Calculated properties

[PBEsol] orthorhombic Sc2Co4BCSi2 in #38: ΔHf = -0.65 eV per atom
[r2SCAN] tetragonal Ni4MgIn5Sn2 in #111: ΔHf = -0.18 eV per atom
[r2SCAN] orthorhombic In2Al3As3Sb2 in #44: ΔHf = -0.38 eV per atom
[HSE06] tetragonal Ga4AsP2Sb in #82: ΔHf = -0.41 eV per atom